Formula & System & Theory & Remark & E(+1/0) − EV, with EV of amorphous SiO2 [eV] & Trap level (+1/0) below EC of a-SiO2 [eV] \\
\hline
O vacancy near the SiO2/4H-SiC(11-20) interface & layer: amorphous SiO2, distance from interface 2: 1.7 Å, bonded atoms: 2 Si & HSE & one site in one model; a metastable level; the defect moves or rebonds away from this site; this method missed its lab check & 3.18 & 4.29 \\
interstitial O near the interface of SiO2 on Si(110) & 0.3 Å into the Si from interface 1, bonded to 3 Si at charge +2, bonded to 2 Si at charge 0 & HSE & one site in one model; one charge is only metastable; its depth differs with its charge; this method missed its lab check & 2.07 & 5.41 \\